| Compound | Symmetry | System | Theory | Remark | Result |
|---|---|---|---|---|---|
| (1 1 0) tetragonal germanium ditelluride surface | I-42d, no. 122 | 20.5 Å thick film | SCAN+rVV10 | - | conduction band minimum below the vacuum level 4.8 eV |
| Na3Cu3P2Se2S6 | P1 | - | DFT (PBEsol) | - | alloy formation enthalpy from the P1 parent compounds Na₃Cu₃P₂S₈ and Na₃Cu₃P₂Se₈ 1.392 meV/atom |
| (0 1 0) monoclinic CuAl₂Se₃I surface | Cm, no. 8 | 9.7 Å thick film | mBEEF | doubtful: it includes the strain energy of another functional's geometry | surface energy σ 0.4 J m-2 |
| CuHg2BS4 | I-4 | Al substituting for Hg (site 1 of 2), 1 in 8 | PET-MAD-S 1.6+D3(BJ) (machine-learned potential) | - | ΔE_sub -1.8 eV |